DFT results

Crystal	System	Method	Remark	C_Q(¹⁷O) [MHz]	EFG asymmetry parameter η
low-density amorphous InGaZnO4 (5.53 g/cm³)	O atom (bonded to 3 In at 2.03 to 2.18 Å), sample 5, generated by quenching, no defect introduced	r2SCAN	such values missed their lab check; a learned potential made the glass	4.06	0.72